{"formula": "MgCuP", "sg": "P6₃mc, No. 186", "xc": "OFR2", "hole effective mass (harmonic mean over directions) [m₀]": 0.262, "ΔE relative to F-43m [meV per atom]": -19.60}
{"formula": "HgZn3STe3", "sg": "R3m", "xc": "HISS", "theoretical bandgap [eV]": 0.87}
{"formula": "MgCu₂Cd", "sg": "Fm-3m, No. 225", "case": "on the lattice of MgCu2In", "xc": "HSE06", "theoretical bandgap [eV]": 0.00}
{"formula": "NiSn", "sg": "P63/mmc", "xc": "HISS", "density of states within about 0.2 eV of the Fermi energy [states/eV per atom]": 0.353, "average Fermi velocity [10⁵ m/s]": 10.18}
{"formula": "IrCo₇", "sg": "Fm-3m, No. 225", "case": "on the lattice of IrRh7", "xc": "r²SCAN", "mean nearest-neighbour distance [Å]": 2.691, "average Co-site bond length (12 nearest neighbors) [Å]": 2.691}
{"formula": "MgCd₂Hg₂Se₅", "sg": "I-4m2, No. 119", "xc": "MACE-MPA-0 (machine-learned potential)", "softest optical mode frequency at q = 0 (negative if unstable) [cm-1]": 17.50}
{"formula": "ZrVI₆", "sg": "P-31m, No. 162", "case": "at 2 GPa", "xc": "mBEEF", "remark": "not the ground state", "maximum atom-resolved spin moment [Bohr magnetons]": 2.555}
{"formula": "Ir₂Ga₃", "sg": "P-3m1, No. 164", "xc": "optB88-vdW", "density of states within about 0.2 eV of the Fermi energy [states/eV per atom]": 0.561}
{"formula": "PtNi₃O₆", "sg": "R3, No. 146", "xc": "HSE06", "formation energy per atom [eV atom⁻¹]": -0.96}
{"formula": "PtRh", "sg": "R-3m", "xc": "PBEsol", "electron-phonon resistivity at 300 K [μΩ-cm]": 6.8}
{"formula": "SnGe₄C", "sg": "I-4m2, No. 119", "xc": "PBEsol", "volume per atom [Å³ per atom]": 20.5}
{"formula": "CsN₃", "sg": "P4/mmm, No. 123", "xc": "DD-r2SCANH", "theoretical minimum direct energy gap [eV]": 6.918}
{"formula": "In₄Se₅S", "sg": "Pm, No. 6", "case": "on the lattice of Sc4Se5S", "xc": "r²SCAN", "remark": "without LO-TO splitting", "ω_max(Γ) [cm-1]": 310}
{"formula": "WAl₃", "sg": "Pm-3m, No. 221", "xc": "LDA", "density of states within about 0.2 eV of the Fermi energy [states/eV per atom]": 0.771, "average Fermi velocity [10⁵ m/s]": 4.101}
{"formula": "Na₂SiSeO₆", "sg": "R3, No. 146", "case": "+2.25% biaxial strain in the (11-20) plane", "xc": "r2SCAN0", "theoretical minimum direct energy gap [eV]": 6.508, "energy difference ΔE with respect to the unstrained lattice [meV per atom]": 7.429, "average in-plane stress (tensile positive) [GPa]": 4.958}
{"formula": "Y₄S₃O₄", "sg": "Amm2, No. 38", "xc": "r2SCAN+D3(BJ)", "low-frequency dielectric constant": 16.1}